First-principles data

CpH adsorbed on Mo(110) by RPBE//rev-vdW-DF2 (remark: the same calculation in rev-vdW-DF2 missed its lab check on binding energies) => free energy of adsorption with harmonic vibrational contributions at 200 °C and 10 Pa 0.19 eV, free energy of adsorption with harmonic vibrational contributions at 300 °C and 10 Pa 0.48 eV, free energy of adsorption with harmonic vibrational contributions at 400 °C and 10 Pa 0.75 eV
HCHO adsorbed on Al/Ni-terminated NiAl(110) by r2SCAN+rVV10//rev-vdW-DF2 (remark: the same calculation in rev-vdW-DF2 missed its lab check on binding energies) => free energy of adsorption with harmonic vibrational contributions at 200 °C and 10 Pa -0.08 eV, free energy of adsorption with harmonic vibrational contributions at 300 °C and 10 Pa 0.18 eV, free energy of adsorption with harmonic vibrational contributions at 400 °C and 10 Pa 0.44 eV
HF on Si-terminated tetragonal MoSi2(112) by RPBE//rev-vdW-DF2 (remark: the same calculation in rev-vdW-DF2 missed its lab check on binding energies) => free energy of adsorption with harmonic vibrational contributions at 200 °C and 10 Pa 0.84 eV, free energy of adsorption with harmonic vibrational contributions at 300 °C and 10 Pa 1.02 eV, free energy of adsorption with harmonic vibrational contributions at 400 °C and 10 Pa 1.21 eV
CH3Cl adsorbed on Si-terminated TiSi(210) (axes b < c < a) by r2SCAN+rVV10//rev-vdW-DF2 (remark: the same calculation in rev-vdW-DF2 missed its lab check on binding energies) => free energy of adsorption with harmonic vibrational contributions at 200 °C and 10 Pa 0.34 eV, free energy of adsorption with harmonic vibrational contributions at 300 °C and 10 Pa 0.56 eV, free energy of adsorption with harmonic vibrational contributions at 400 °C and 10 Pa 0.78 eV
CH3CH(CH3)OH adsorbed on Ru(0001) by optB88-vdW//rev-vdW-DF2 (remark: the same calculation in rev-vdW-DF2 missed its lab check on binding energies) => free energy of adsorption with harmonic vibrational contributions at 200 °C and 10 Pa 0.26 eV, free energy of adsorption with harmonic vibrational contributions at 300 °C and 10 Pa 0.50 eV, free energy of adsorption with harmonic vibrational contributions at 400 °C and 10 Pa 0.75 eV
AlCp adsorbed on Al-terminated Al3Ti(110) by optB88-vdW//rev-vdW-DF2 (remark: the same calculation in rev-vdW-DF2 missed its lab check on binding energies) => free energy of adsorption with harmonic vibrational contributions at 200 °C and 10 Pa -0.63 eV, free energy of adsorption with harmonic vibrational contributions at 300 °C and 10 Pa -0.39 eV, free energy of adsorption with harmonic vibrational contributions at 400 °C and 10 Pa -0.16 eV
Ir(cod)Cp adsorbed on Ir(111), cod: 1,5-cyclooctadiene by r2SCAN+rVV10//rev-vdW-DF2 (remark: the same calculation in rev-vdW-DF2 missed its lab check on binding energies) => free energy of adsorption with harmonic vibrational contributions at 200 °C and 10 Pa -0.22 eV, free energy of adsorption with harmonic vibrational contributions at 300 °C and 10 Pa 0.07 eV, free energy of adsorption with harmonic vibrational contributions at 400 °C and 10 Pa 0.36 eV
SiO on Si-terminated tetragonal WSi2(112) by rev-vdW-DF2 (remark: this method missed its lab check on binding energies) => free energy of adsorption with harmonic vibrational contributions at 200 °C and 10 Pa -1.23 eV, free energy of adsorption with harmonic vibrational contributions at 300 °C and 10 Pa -0.98 eV, free energy of adsorption with harmonic vibrational contributions at 400 °C and 10 Pa -0.74 eV
adsorbed AlH(CH3)Cl on Al-terminated Al3Ta(110) by optB88-vdW//rev-vdW-DF2 (remark: the same calculation in rev-vdW-DF2 missed its lab check on binding energies) => free energy of adsorption with harmonic vibrational contributions at 200 °C and 10 Pa -0.62 eV, free energy of adsorption with harmonic vibrational contributions at 300 °C and 10 Pa -0.34 eV, free energy of adsorption with harmonic vibrational contributions at 400 °C and 10 Pa -0.08 eV
Al(hfac)Cl2 adsorbed on Al-terminated θ-CuAl2(001), hfac: hexafluoroacetylacetonate by RPBE//rev-vdW-DF2 (remark: the same calculation in rev-vdW-DF2 missed its lab check on binding energies) => free energy of adsorption with harmonic vibrational contributions at 200 °C and 10 Pa 0.69 eV, free energy of adsorption with harmonic vibrational contributions at 300 °C and 10 Pa 1.00 eV, free energy of adsorption with harmonic vibrational contributions at 400 °C and 10 Pa 1.30 eV
adsorbed CH3CH2CH3 on Si-terminated CoSi2(111) by r2SCAN+rVV10//rev-vdW-DF2 (remark: the same calculation in rev-vdW-DF2 missed its lab check on binding energies) => free energy of adsorption with harmonic vibrational contributions at 200 °C and 10 Pa 0.78 eV, free energy of adsorption with harmonic vibrational contributions at 300 °C and 10 Pa 0.99 eV, free energy of adsorption with harmonic vibrational contributions at 400 °C and 10 Pa 1.20 eV
Co(iPr-amd)2 adsorbed on Co(0001), iPr-amd: N,N'-diisopropylacetamidinate by r2SCAN+rVV10//rev-vdW-DF2 (remark: the same calculation in rev-vdW-DF2 missed its lab check on binding energies; may be bound too weakly, as this method favours another spin) => free energy of adsorption with harmonic vibrational contributions at 200 °C and 10 Pa -1.44 eV, free energy of adsorption with harmonic vibrational contributions at 300 °C and 10 Pa -1.08 eV, free energy of adsorption with harmonic vibrational contributions at 400 °C and 10 Pa -0.72 eV